Computed values

Al$_4$Cu$_2$Ag (R$\bar{3}$m, no. 166), at the lattice parameters of AgCu$_2$Sn$_4$
functional: HSE
density of states within about 0.2 eV of the Fermi level: 0.328 states/eV per atom

NbGe$_2$ (I4/mmm, no. 139)
functional: GGA-PBEsol
density of states within about 0.2 eV of the Fermi level: 0.307 states/eV per atom
mean Fermi velocity: 6.935 10⁵ m/s

famatinite-type Cu$_3$AsSe$_4$, shear strain of +3.6% between the [100] and [001] directions
functional: HSE
density of states within about 0.2 eV of the Fermi level: 0.059 states/eV per atom

In3Te (Imm2)
functional: vdW-DF3-opt2
density of states within about 0.2 eV of the Fermi level: 0.367 states/eV per atom
mean Fermi velocity: 8.434 10⁵ m/s

Ni4SiGe3 (Pm), +3% biaxial strain in the (010) plane, other dimensions held
functional: GGA-PBEsol
density of states within about 0.2 eV of the Fermi level: 0.306 states/eV per atom
mean in-plane stress, positive in tension: 9.030 GPa

Ni$_5$Rh$_4$ (I4/mmm, no. 139)
functional: rMS-RPBEl
density of states within about 0.2 eV of the Fermi level: 1.198 states/eV per atom
spin polarisation near the Fermi level: -15.55 %
largest spin moment on one atom: 0.810 μB

Pd$_7$Rh$_2$ (Fmmm, no. 69)
functional: HSE
density of states within about 0.2 eV of the Fermi level: 0.530 states/eV per atom
spin polarisation near the Fermi level: -70.07 %
largest spin moment on one atom: 1.635 μB

FeCuSbAsSe6 (R3)
functional: GGA-PBEsol
density of states within about 0.2 eV of the Fermi level: 0.556 states/eV per atom
spin polarisation near the Fermi level: -15.72 %
largest spin moment on one atom: 0.957 μB

SeTe (C2/m, no. 12)
functional: rev-vdW-DF2
density of states within about 0.2 eV of the Fermi level: 0.359 states/eV per atom

Pt$_3$Co$_4$ (I4/mmm, no. 139)
functional: GGA-PBEsol
density of states within about 0.2 eV of the Fermi level: 0.974 states/eV per atom
spin polarisation near the Fermi level: -51.98 %
largest spin moment on one atom: 1.843 μB

NiFe$_3$Co$_4$ (P$\bar{4}$m2, no. 115), 6 GPa
functional: GGA-PBEsol
density of states within about 0.2 eV of the Fermi level: 1.093 states/eV per atom
spin polarisation near the Fermi level: -46.51 %
largest spin moment on one atom: 2.452 μB
orbital moment of the most magnetic element: 0.050 μB

AlCo$_3$Ti$_2$ (P4/mmm, no. 123)
functional: r²SCAN
density of states within about 0.2 eV of the Fermi level: 0.383 states/eV per atom
spin polarisation near the Fermi level: 79.75 %
largest spin moment on one atom: 1.272 μB